DFT results

F-43m InAs with [N_As] = 1.1×10²¹ cm⁻³ (6.25% of As sites), neutral impurity centers of point symmetry -43m, periodically repeated, lattice vectors from the r2SCAN+rVV10 pristine crystal by r²SCAN (remark: not checked against measurements) → mean nearest-neighbour distance of nitrogen 2.260 Å, N displacement from the substitutional site 0.00 Å, mean bond distance between the atom to be replaced and its first neighbours in the perfect host crystal 2.634 Å